Calculations on Cu2In2O5 (Pna21) with r²SCAN+U with independent particles and r²SCAN+U's gap, where absorption reaches 1 per μm (remark: by direct transitions alone, 0.63 eV above the indirect gap) yield a photon energy at which absorption reaches 1 per μm of 2.10 eV.

With r²SCAN+rVV10 with independent particles and G0W0's gap, where absorption reaches 1 per μm, we obtain for NaGaSb4 (F222) (remark: by direct transitions alone, 0.30 eV above the indirect gap) a photon energy at which absorption reaches 1 per μm of 1.34 eV.

With an independent-particle absorption spectrum (r²SCAN, shifted to HSE06's gap), we obtain for trirutile V2WO6 (remark: by direct transitions alone, 0.08 eV above the indirect gap) a photon energy at which absorption reaches 1 per μm of 2.20 eV.

With r²SCAN+rVV10 with independent particles and HSE06's gap, where absorption reaches 1 per μm, we obtain for GaPHI (P3m1) (remark: 1.35 eV above the gap) a photon energy at which absorption reaches 1 per μm of 2.71 eV.

Calculations on Ga2Se5 (I4/m) (gap: own, wavelength: 800, thickness: 500) with r²SCAN with independent particles and r²SCANh's gap, where absorption reaches 1 per μm (remark: by direct transitions alone, 0.03 eV above the indirect gap) yield a photon energy at which absorption reaches 1 per μm of 2.44 eV.

Calculations on Nb2V4O9 (P-3c1) with r²SCAN+U with independent particles and r²SCAN+U's gap, where absorption reaches 1 per μm yield a photon energy at which absorption reaches 1 per μm of 1.10 eV.

With r²SCAN+rVV10 with independent particles and HSE06's gap, where absorption reaches 1 per μm, we obtain for Li2Ca11Si4S14 (P-3m1) a photon energy at which absorption reaches 1 per μm of 1.66 eV.

With an independent-particle absorption spectrum (r²SCAN, shifted to HSE06's gap), we obtain for CdSc2O4 (Pnma) a photon energy at which absorption reaches 1 per μm of 4.48 eV, a long-wave birefringence by independent particles of 0.053, a spread of the onset of absorption between polarisations of 0.12 eV, a long-wave refractive index by independent particles of 2.09, an electronic permittivity by independent particles of 4.36 and an absorption coefficient at 589 nm of 0.00 per μm.

With r²SCAN with independent particles and HSE06's gap, where absorption reaches 1 per μm, we obtain for RbSc2TaO6 (R-3) (gap: HSE06, wavelength: 589, thickness: 500) (remark: by direct transitions alone, 0.18 eV above the indirect gap) a photon energy at which absorption reaches 1 per μm of 6.17 eV.

Calculations on BaMg2P2 (P-3m1) with r²SCAN with independent particles and G0W0's gap, where absorption reaches 1 per μm (remark: by direct transitions alone, 0.68 eV above the indirect gap) yield a photon energy at which absorption reaches 1 per μm of 2.83 eV.

With r²SCAN+U+rVV10 with independent particles and r²SCAN+U+rVV10's gap, where absorption reaches 1 per μm, we obtain for LuCuO3 (Pbcm) (remark: by direct transitions alone, 0.57 eV above the indirect gap) a photon energy at which absorption reaches 1 per μm of 1.56 eV.

With r²SCAN with independent particles and HSE06's gap, where absorption reaches 1 per μm, we obtain for LaBiTc2O10 (P1) (gap: HSE06, wavelength: 589, thickness: 500) (remark: by direct transitions alone, 0.04 eV above the indirect gap) a photon energy at which absorption reaches 1 per μm of 3.42 eV.

Calculations on Lu2Cu4O5 (P21/m) with r²SCAN with independent particles and HSE06's gap, where absorption reaches 1 per μm (remark: 0.75 eV above the gap) yield a photon energy at which absorption reaches 1 per μm of 2.80 eV.

With r²SCAN+U with independent particles and r²SCAN+U's gap, where absorption reaches 1 per μm, we obtain for WMo2O6 (Pbcn) (remark: by direct transitions alone, 0.14 eV above the indirect gap) a photon energy at which absorption reaches 1 per μm of 1.74 eV.

With r²SCAN+rVV10 with independent particles and G0W0's gap, where absorption reaches 1 per μm, we obtain for chalcopyrite LiInTe2 (I-42d) (gap: G0W0, wavelength: 589, thickness: 500) a photon energy at which absorption reaches 1 per μm of 2.81 eV.